Simulation summary

[DFT (r2SCAN)] MgAuAs [F-43m]: mean atoms-in-molecules (AIM) basin volume for Mg = 6.2 Å^3, mean atoms-in-molecules (AIM) basin volume for Au = 28.2 Å^3, mean atoms-in-molecules (AIM) basin volume for As = 25.8 Å^3
[DFT (r2SCAN)] ZrCo3B2 [P6/mmm]: mean atoms-in-molecules (AIM) basin volume for Zr = 12.4 Å^3, mean atoms-in-molecules (AIM) basin volume for Co = 10.8 Å^3, mean atoms-in-molecules (AIM) basin volume for B = 8.0 Å^3
[DFT (r2SCAN)] Hf3Ti2Rh3 [No. 71]: mean atoms-in-molecules (AIM) basin volume for Hf = 14.8 Å^3, mean atoms-in-molecules (AIM) basin volume for Ti = 13.3 Å^3, mean atoms-in-molecules (AIM) basin volume for Rh = 22.1 Å^3
[DFT (r2SCAN)] NaClO2 [No. 15]: mean atoms-in-molecules (AIM) basin volume for Na = 8.5 Å^3, mean atoms-in-molecules (AIM) basin volume for Cl = 18.7 Å^3, mean atoms-in-molecules (AIM) basin volume for O = 15.8 Å^3
[DFT (r2SCAN)] Na2MoF8 [P1]: mean atoms-in-molecules (AIM) basin volume for Na = 8.5 Å^3, mean atoms-in-molecules (AIM) basin volume for Mo = 7.4 Å^3, mean atoms-in-molecules (AIM) basin volume for F = 14.1 Å^3
[r2SCAN+rVV10] RbBrCl6 [No. 12]: mean atoms-in-molecules (AIM) basin volume for Rb = 26.8 Å^3, mean atoms-in-molecules (AIM) basin volume for Br = 27.2 Å^3, mean atoms-in-molecules (AIM) basin volume for Cl = 30.6 Å^3
[r2SCAN+U] Ag2CuF4 [No. 65]: mean atoms-in-molecules (AIM) basin volume for Ag = 17.4 Å^3, mean atoms-in-molecules (AIM) basin volume for Cu = 10.5 Å^3, mean atoms-in-molecules (AIM) basin volume for F = 11.8 Å^3
[DFT (r2SCAN)] Pt12AgZn3 [No. 123]: mean atoms-in-molecules (AIM) basin volume for Pt = 16.5 Å^3, mean atoms-in-molecules (AIM) basin volume for Ag = 13.3 Å^3, mean atoms-in-molecules (AIM) basin volume for Zn = 9.7 Å^3
[DFT (r2SCAN)] Y2Co2Ga [No. 71]: mean atoms-in-molecules (AIM) basin volume for Y = 16.4 Å^3, mean atoms-in-molecules (AIM) basin volume for Co = 19.8 Å^3, mean atoms-in-molecules (AIM) basin volume for Ga = 21.7 Å^3
[r2SCAN+rVV10] NaAg2Bi3Se6 [C2/m]: mean atoms-in-molecules (AIM) basin volume for Na = 9.1 Å^3, mean atoms-in-molecules (AIM) basin volume for Ag = 20.0 Å^3, mean atoms-in-molecules (AIM) basin volume for Bi = 23.5 Å^3, mean atoms-in-molecules (AIM) basin volume for Se = 30.0 Å^3
[DFT (r2SCAN)] Ca2Ag3AuGa4 [No. 115]: mean atoms-in-molecules (AIM) basin volume for Ca = 14.9 Å^3, mean atoms-in-molecules (AIM) basin volume for Ag = 23.8 Å^3, mean atoms-in-molecules (AIM) basin volume for Au = 26.0 Å^3, mean atoms-in-molecules (AIM) basin volume for Ga = 19.3 Å^3
[DFT (r2SCAN)] YPd2Ga4 [No. 62]: mean atoms-in-molecules (AIM) basin volume for Y = 15.4 Å^3, mean atoms-in-molecules (AIM) basin volume for Pd = 20.5 Å^3, mean atoms-in-molecules (AIM) basin volume for Ga = 16.1 Å^3